| crystal | symmetry | method | result |
|---|---|---|---|
| TbAsO4 | I41/amd | r²SCAN | highest phonon frequency ω_max 941 cm-1; highest zone-centre LO frequency 935 cm-1; mean vibrational frequency 389 cm-1; Debye temp. (from avg. phonon frequency) 746 K; largest gap in the phonon spectrum 261 cm-1; zero-point energy 72.4 meV atom⁻¹ |
| ZnMoN2 | P63mc | HSE06 with spin–orbit coupling | electrical conductivity per relaxation time σ/τ of the undoped material at 300 K 7.1e-05 ×10¹⁸ per Ω m s; electrical conductivity per relaxation time σ/τ of the undoped material at 600 K 0.036 ×10¹⁸ per Ω m s; electrical conductivity per relaxation time σ/τ of the undoped material at 900 K 0.38 ×10¹⁸ per Ω m s |